Compound	System	Theory	Remark	log10 of the net rate per site in s⁻¹ at 150 °C, ignoring competing reactions	log10 of the net rate per site in s⁻¹ at 250 °C, ignoring competing reactions	log10 of the net rate per site in s⁻¹ at 350 °C, ignoring competing reactions
SiOCH, modeled as methylated amorphous SiO2 with 2.8 Si-CH3 and 1.4 OH per nm²	reaction O-[C3H9Si]* + Ru(dmpd)2 → O-Ru(dmpd)* + [C3H9Si]dmpd (Ru(dmpd)2 = bis(2,4-dimethylpentadienyl)ruthenium) at a full inhibitor layer of (dimethylamino)trimethylsilane (bound by SiMe3(NMe2) + H* → SiC3H9* + C2H7N; 0.7 per nm²), cell footprint 1.45 nm², gas pressure set to 10 Pa	transition-state theory on r²SCAN+rVV10	not checked against measurements; from a constrained structure, not a true saddle; one patch of a glass that a learned potential made; the final products' energy is unknown; the slab may have a lower form; with estimated vibrations	-28.5	-23.3	-19.7